Calculated properties

low-density a-InGaZnO₄ (ρ = 5.24 g/cm³), O atom (bonded to 2 In, 1 Ga and 1 Zn; 2.84 Å from the defect) at interstitial H (charge -1; as H on metal; nearest metals Ga at 1.6 Å, In at 2.0 Å, Ga at 2.9 Å, Ga at 3.1 Å and Ga at 3.1 Å)
functional: DFT-r2SCAN
remark: not checked against measurements; a learned potential made the glass; usually not the lowest form at this charge; without the cell's charged background, about 0.2 eV higher per unit of positive charge; with the core hole its sign may differ
O 1s XPS binding energy shift (initial-state approximation) referenced to the mean of all O sites in the defect-free film: 0.35 eV
initial-state oxygen 1s core-electron binding energy minus that of the same atom without the defect: -0.24 eV